{"compound": "bond cleavage in CHCCH* yielding CHCC* + H* on ε-TaN(10-11) terminated by N atoms", "method": "RPBE//rev-vdW-DF2", "remark": "not checked against measurements", "reaction energy at infinite separation of the adsorbed species [eV]": -0.21}
{"compound": "amorphous InGaZnO₄ with a low mass density of 5.24 g cm⁻³", "system": "O atom (bonded to 2 In and 1 Zn at 1.96 to 2.12 Å), no defects, quench #1", "method": "LAK on r2SCAN geometries", "remark": "such values missed their lab check; a learned potential made the glass", "nuclear quadrupole coupling constant C_Q of ¹⁷O [MHz]": 4.46}
{"compound": "CHOH adsorbed on Mo(110) precovered with 2.3 (Cp) per nm²", "system": "1.75 nm² cell", "method": "rev-vdW-DF2", "remark": "this method missed its lab check on clean surfaces", "formation energy relative to CH₄(g), H₂O(g) and H₂(g) [eV]": 0.94}
{"compound": "ZrGa", "space_group": "I4₁/amd", "system": "DFT-r2SCAN optimised crystal structure", "method": "HSE06 + Boltzmann transport with a constant mean free path", "remark": "the same calculation in r2SCAN missed its lab check; the mean Hall coefficient's sign depends on the scattering that is assumed; so anisotropic that a polycrystal's value can lie far from the mean", "ordinary low-field Hall coefficient R_H for B ∥ a at 295 K (negative for electrons) [×10⁻¹⁰ m³/C]": 0.144, "initial slope dρ_H/dB of the ordinary Hall resistivity at 295 K for B ∥ c (negative if electron-like) [×10⁻¹⁰ m³/C]": 0.034, "orientation-averaged normal Hall coefficient at 295 K (low field, negative for n-type conduction) [×10⁻¹⁰ m³/C]": 0.107}
{"compound": "Mo3Al", "space_group": "Pm-3n", "system": "Si on Al's site", "method": "RPBE", "remark": "not checked against measurements", "E_f − E_f,min for Si sites, Mo-rich limit bounded by zero native defect formation energy [eV]": 0.00, "E_f − E_f,min for Si sites, Al-rich limit bounded by zero native defect formation energy [eV]": 0.00, "formation energy above that of the most favorable Si site, for chemical potentials at the middle of their allowed range [eV]": 0.00}
{"compound": "polar orthorhombic Pca2₁ HfO₂ with Al on an Hf site paired with a vacant O site at the 180° domain wall on (100)", "system": "same tetragonal distortion in both domains, no polar-layer offset, q = +1, complex at nonpolar parent coordinates (0, 0, 0) and (0.25, -0.25, -0.25), 3-coordinate O site, 51 Å² of DW per complex, DW motion without O leaving its cation tetrahedron", "method": "HSE06 on r2SCAN+rVV10 geometries", "remark": "not checked against measurements; depends on the cell's width", "activation energy for motion of an equal area of pristine domain wall [eV]": 0.337}
{"compound": "MgCp2 adsorbed on bare α-Al2O3(0001)", "system": "0.73 intact molecules per nm²", "method": "r2SCAN+rVV10", "remark": "partly dissociated, with a bond stretched by over 18%", "Q_Bader(adsorbate), net [e]": 0.12, "ΔE_vac on adsorption [eV]": 0.38}
{"compound": "elemental silicon-I", "system": "Se substitutional neighboring an interstitial O atom, total spin moment of 0 μB in the +2 charge state and 1 μB in the +1 charge state", "method": "HSE06", "remark": "such values missed their lab check", "PL band width W(0 K) for electron capture by the +2 state [eV]": 0.08, "full width at half maximum of the emission band at 0 K for hole capture at charge +1 [eV]": 0.08}
{"compound": "titanium monoaluminide", "space_group": "P4/mmm", "system": "H at a vacancy trap on the Al sublattice, nearest neighbors of H: 4 Ti", "method": "RPBE on rescaled r2SCAN geometries", "remark": "not checked against measurements; run without spin, though r2SCAN would give the crystal moments", "ZPE-uncorrected E_bind(H_i–vacancy) with attraction taken as positive [eV]": 0.64, "zero-point-corrected vacancy binding energy E_bind of interstitial H (ZPE from r2SCAN, positive when binding is favorable) [eV]": 0.63}
{"compound": "pristine β-Si₃N₄(0001)", "system": "band of the symmetric Si-N stretch of N bonded to Hf and two Si (mixed with the skeletal bend at Si bonded to Cl, Hf and three N; one mode per cell) at the reacting site after the step HfCl4 → HfCl3* + Cl*, cell covering 1.5 square nanometres", "method": "r2SCAN+rVV10", "remark": "not checked against measurements; the product may have lower forms; less sure, as it couples to atoms that were held", "out-of-plane IR intensity per cell [km/mol]": 130}
{"compound": "non-crystalline In–Ga–Zn oxide with [In]:[Ga]:[Zn] = 2:2:1", "system": "In atom (bonded to 5 O at 2.08 to 2.33 Å), no defects, quench #4", "method": "HSE06 on r2SCAN geometries", "remark": "such values missed their lab check, which had only other elements; a learned potential made the glass; the sign means little, as η is near 1", "¹¹⁵In NMR quadrupolar coupling parameter C_Q [MHz]": -205}
{"compound": "amorphous In-Zn-O with In:Zn = 1:1", "system": "O atom (bonded to 2 In and 2 Zn; 2.83 Å from the defect) at an O vacancy holding one H (charge +1; as H on metal; the missing O was bonded to 3 In and 1 Zn; nearest metals In at 2.0 Å, In at 2.3 Å, In at 2.5 Å, Zn at 2.6 Å and Zn at 2.6 Å)", "method": "LAK on r2SCAN geometries", "remark": "such values missed their lab check; a learned potential made the glass", "nuclear quadrupole coupling constant C_Q of ¹⁷O [MHz]": -2.19}
{"compound": "pristine Cu(111)", "system": "reaction Hf(NMe2)4 → C8H23HfN4* + H* (by C-H scission; Hf(NMe2)4 = tetrakis(dimethylamido)hafnium) at a full inhibitor layer of pivalic acid (bound by tBuCOOH → C5H9O2* + ½ H2; 3.4 per nm²), cell footprint 1.48 nm²", "method": "optB88-vdW//r2SCAN+rVV10", "remark": "not checked against measurements; the inhibitors move aside, over an unknown barrier", "E_TS − E(separated reactants) [eV]": 0.94, "activation barrier from the adsorbed state [eV]": 1.73}
{"compound": "non-crystalline In–Ga–Zn oxide with [In]:[Ga]:[Zn] = 3:2:1", "system": "In atom (bonded to 6 O; 3.36 Å from the defect) at interstitial H (charge -1; as a hydroxyl; nearest metals Zn at 2.3 Å, In at 2.5 Å, Ga at 2.6 Å, In at 2.8 Å and In at 3.4 Å)", "method": "r2SCAN", "remark": "such values missed their lab check, which had only other elements; a learned potential made the glass; it may ionize in a larger cell; metals trap two of the electrons, and in HSE06 such forms are almost never as stable as charge +1", "¹¹⁵In NMR quadrupolar coupling parameter C_Q [MHz]": 67, "EFG asymmetry parameter η": 0.65}
{"compound": "CrB-type YGe", "system": "at the r2SCAN equilibrium geometry, lattice constants ordered c < a < b", "method": "r2SCAN + SOC + Boltzmann transport with a constant mean free path", "remark": "the same calculation in r2SCAN missed its lab check; so anisotropic that a polycrystal's value can lie far from the mean", "effective carrier density derived from the magnitude of the averaged Hall coefficient at 295 K [×10²² cm⁻³]": 2.50, "Hall mobility per nanometre of carrier mean free path (T = 295 K) [cm²/(V s)]": 1.35}
{"compound": "wurtzite-structure AlN with 25% of its cation sites occupied by Sc", "system": "single-domain (0001) epitaxial film, -2% biaxial strain, alloy modeled by one Al₃₆Sc₁₂N₄₈ SQS", "method": "LDA", "remark": "not checked against measurements", "elastic stiffness C11 [GPa]": 347, "elastic stiffness C12 [GPa]": 172, "elastic stiffness C13 [GPa]": 141, "elastic stiffness C33 [GPa]": 287, "elastic stiffness C44 [GPa]": 89}
{"compound": "amorphous In-Zn-O with In:Zn = 1:3", "system": "O atom (neighbours Zn at 1.88 Å (which has 4 O), Zn at 2.02 Å (5 O), Zn at 2.06 Å (4 O), In at 2.32 Å (4 O); 3.4 Å from the defect) at an O vacancy (charge 0; the missing O was bonded to 1 In and 3 Zn; nearest metals Zn at 1.7 Å, In at 1.9 Å, Zn at 1.9 Å, Zn at 2.2 Å and Zn at 3.0 Å)", "method": "r2SCAN with a full core hole", "remark": "such values missed their lab check; a learned potential made the glass; it may ionize in a larger cell", "O K-edge absorption onset shift relative to the same atom without the defect [eV]": 0.01, "O K-edge XAS centroid shift vs. the same atom in the defect-free structure [eV]": 0.13}
{"compound": "monoclinic hafnium(IV) oxide", "space_group": "P2₁/c", "system": "interstitial F atom neighboring an interstitial H atom, charge -1, spin 1/2, about C1 symmetry, nucleus: Hf with 7 O at 2.08 to 2.27 Å and 1 H at 2.42 Å, with the most spin", "method": "r2SCAN on HSE06 geometries", "remark": "this charge is never the stable one", "net spin within the atom's Voronoi cell [electrons]": 0.301}
{"compound": "diamond-cubic germanium", "system": "B substitutional neighboring a Sn substitutional, at the measured lattice, charge -1, atom: Ge with 3 Ge at 2.44 to 2.45 Å and 1 Sn at 2.61 Å, 2.6 Å from the defect", "method": "HSE06 ΔSCF on r2SCAN geometries", "remark": "such values missed their lab check; one k-point can split like atoms by about 0.3 eV", "Ge 2p core-level shift relative to the perfect crystal [eV]": -0.35}
{"compound": "pyrite-type NiAs2", "space_group": "Pa-3", "system": "r2SCAN structure", "method": "r2SCAN + Boltzmann transport with a constant relaxation time", "remark": "this method missed its lab check on Hall coefficients for a constant mean free path", "295 K ordinary Hall coeff. (low field, − for electrons, + for holes) [×10⁻¹⁰ m³/C]": 17.4}
{"compound": "Ti(CH3NCH2)(N(CH3)2)2Cp adsorbed on N/Ti-terminated TiN(100)", "method": "rev-vdW-DF2", "nearest surface N distance from adsorbate Ti [Å]": 2.08, "shortest Ti(adsorbate)–Ti(surface) bond length [Å]": 3.01, "nearest surface Ti distance from adsorbate C [Å]": 2.37, "nearest surface Ti distance from adsorbate N [Å]": 2.17, "largest Ti-C bond length inside the adsorbate [Å]": 2.38, "largest Ti-N bond length inside the adsorbate [Å]": 2.33}
{"compound": "non-crystalline In–Ga–Zn oxide with [In]:[Ga]:[Zn] = 3:1:2", "system": "O atom (bonded to 2 In, 1 Ga and 1 Zn at 1.84 to 2.41 Å), no defects, quench #4", "method": "LAK on r2SCAN geometries", "remark": "such values missed their lab check; a learned potential made the glass", "nuclear quadrupole coupling constant C_Q of ¹⁷O [MHz]": 1.96}
{"compound": "homogeneous gas reaction BCl₃ + SiH₃ → BCl₂ + SiH₃Cl (abstraction route)", "method": "transition-state theory with Eckart tunneling on PBE0-D3(BJ)//ωB97X-D3(BJ)", "log₁₀ of the second-order rate constant (cm³ molecule⁻¹ s⁻¹) in the infinite-pressure limit at 100 °C": -18.7, "log₁₀ of the second-order rate constant (cm³ molecule⁻¹ s⁻¹) in the infinite-pressure limit at 200 °C": -17.5, "log₁₀ of the second-order rate constant (cm³ molecule⁻¹ s⁻¹) in the infinite-pressure limit at 300 °C": -16.7, "log₁₀ of the second-order rate constant (cm³ molecule⁻¹ s⁻¹) in the infinite-pressure limit at 400 °C": -16.1}
{"compound": "dititanium nitride", "space_group": "P4₂/mnm", "system": "Ag diffusion via vacancies, on the Ti sublattice, in a pair with one Ti vacancy", "method": "r2SCAN", "remark": "not checked against measurements; the host rearranges differently round the pair and the lone vacancy", "E_b(solute–vacancy), with E_b > 0 for attraction [eV]": 0.82}
{"compound": "t-Hf₀.₅Zr₀.₅O₂:Er (P42/nmc) with 6.25% Er on the cation sublattice and 1.56% charge-compensating V_O on the O sublattice", "system": "Hf₁₅Zr₁₅Er₂O₆₃ SQS supercell, one configuration, matched to the polar phase's (001) plane at 0% biaxial strain, own lowest-energy orientation", "method": "PBEsol", "remark": "not checked against measurements; the tetragonal cell is distorted, and is tetragonal only on average", "tr(ε_∞)/3": 5.25}
{"compound": "incorporated water (one molecule, as H2O or two hydroxyls) in amorphous In-Ga-Zn-O with [In]:[Ga]:[Zn] = 5:1:6", "system": "at a site beside a void where it rests at charge 0 as two hydroxyls, with O bonded to Zn at 1.99 Å, In at 2.30 Å, In at 2.47 Å, and O bonded to Zn at 2.01 Å, Zn at 2.03 Å, In at 2.16 Å, Fermi level at the conduction band minimum, against water vapour", "method": "HSE06 (relaxed in HSE06)", "remark": "a learned potential made the glass; not checked against measurements, and a related check on crystals missed; without dispersion; one site in one model", "E_form, charge state 0 [eV]": -1.05}
{"compound": "isolated neutral K–Sc atom pair", "system": "lowest electronic state found, relative to the separated-atom limit", "method": "scalar-relativistic PBE0", "remark": "not checked against measurements", "interaction energy at a separation of 0.2 Å [eV]": 7754.0, "interaction energy at a separation of 0.25 Å [eV]": 4981.8, "interaction energy at a separation of 0.3 Å [eV]": 3288.2, "interaction energy at a separation of 0.35 Å [eV]": 2253.8, "interaction energy at a separation of 0.4 Å [eV]": 1602.5, "interaction energy at a separation of 0.45 Å [eV]": 1169.8}
{"compound": "saddle point for the gas-phase MoOCl₄ + AlI₃ → MoOCl₃I + AlClI₂ ligand-exchange reaction", "system": "on the singlet potential energy surface", "method": "ωB97X-D3(BJ)", "Mo-Cl distance (breaking bond) [Å]": 3.40, "Mayer bond order for the Mo-Cl bond being cleaved": 0.14, "Al-I distance (breaking bond) [Å]": 2.68, "Mayer bond order for the Al-I bond being cleaved": 0.56, "distance between the Mo and I atoms of the bond being made [Å]": 2.80, "Mayer bond index for the forming Mo-I bond": 0.83}
{"compound": "the gas-phase dissociative ionization e⁻ + SnCl2(C2H4) → SnCl(C2H4) + Cl⁺ + 2 e⁻", "method": "ωB97M-V//ωB97X-D3(BJ)", "remark": "not checked against measurements", "minimum energy thermochemically required for the reaction at 0 K [eV]": 16.77}
{"compound": "polar orthorhombic (Pca21) Hf0.5Zr0.5O2 with Zn on 9.38% of the cation sites and compensating vacancies on 4.69% of the O sites", "system": "stress-free, one quasi-random Zr15Hf14Zn3O61 cell", "method": "HSE06 on r2SCAN+rVV10 geometries", "remark": "not checked against measurements", "calculated band gap E_g (counting any defect levels) [eV]": 5.03}
{"compound": "tetragonal (P42/nmc) Hf0.5Zr0.5O2 with Ba on 6.25% of the cation sites and compensating vacancies on 3.12% of the O sites", "system": "clamped to the polar phase's (001) plane at +2% biaxial strain, in its own lowest orientation, one quasi-random Hf15Zr15Ba2O62 cell", "method": "r2SCAN+rVV10", "remark": "the tetragonal cell is distorted, and is tetragonal only on average", "Born effective charge Z* of Ba (average) [e]": 2.83, "Born effective charge Z* of Hf (average) [e]": 5.20, "Born effective charge Z* of Zr (average) [e]": 5.29, "Born effective charge Z* of O (average) [e]": -2.63}
{"compound": "bixbyite diindium trioxide", "space_group": "Ia-3", "system": "S replacing O, charge +1, spin 1/2, about C1 symmetry, nucleus: O with 4 In at 2.13 to 2.26 Å, 3.12 Å from the atom with the most spin", "method": "HSE06", "remark": "this charge is never the stable one", "¹⁷O HFC principal value A_ii (lowest in magnitude) [MHz]": -6.76, "¹⁷O A-tensor eigenvalue of intermediate magnitude [MHz]": -7.16, "¹⁷O HFC principal value A_ii (greatest in magnitude) [MHz]": -30.1, "core correction A_1c to the ¹⁷O Fermi-contact hyperfine coupling [MHz]": 6.38}